Calculated properties

[r2SCAN meta-GGA] Sc₂Ge in P6₃/mmc, no. 194: density of states within about 0.2 eV of the Fermi level = 1.257 states/eV per atom, shear modulus (Hill average) = 34.74 GPa, Young's modulus (Hill average) = 91.83 GPa, elastic constant C11 = 130.9 GPa, elastic constant C12 = 99.29 GPa, elastic constant C13 = 40.69 GPa
[DFT (PBEsol)] ScCu2Al in Fm-3m: density of states within about 0.2 eV of the Fermi level = 0.391 states/eV per atom, mean Fermi velocity = 5.618 10⁵ m/s, shear modulus (Hill average) = 53.15 GPa, Young's modulus (Hill average) = 138.7 GPa, elastic constant C11 = 163.0 GPa, elastic constant C12 = 95.82 GPa
[rev-vdW-DF2] B2 AgCd, ε_[111] = +2.4%, uniaxial: density of states within about 0.2 eV of the Fermi level = 0.251 states/eV per atom, mean Fermi velocity = 15.51 10⁵ m/s
[DFT-LDA] RuNbN₂ in P3̄m1, no. 164, same cell size and shape as TaNbN₂: density of states within about 0.2 eV of the Fermi level = 0.798 states/eV per atom
[r2SCAN meta-GGA] NiAl in P-6m2: density of states within about 0.2 eV of the Fermi level = 0.359 states/eV per atom, mean Fermi velocity = 6.477 10⁵ m/s, Drude plasma energy (mean over directions) = 6.263 eV, Drude plasma energy (in the basal plane) = 4.889 eV, Drude plasma energy (along c) = 8.358 eV, resistivity times mean free path, ρλ (mean over directions) = 10.16 10⁻¹⁶ Ω m²
[PBEsol+SOC] body-centered tetragonal In, (001) in-plane biaxial strain of +0.5%: density of states within about 0.2 eV of the Fermi level = 0.440 states/eV per atom, mean Fermi velocity = 14.98 10⁵ m/s
[r2SCAN meta-GGA] InGaNAs in P3m1, no. 156: density of states within about 0.2 eV of the Fermi level = 0.220 states/eV per atom
[DFT-LDA] MoRu₂Al in Fm3̄m, no. 225 (remark: doubtful: the average over energy may be far from the value at the Fermi level itself, and can even change the other way): density of states within about 0.2 eV of the Fermi level = 1.051 states/eV per atom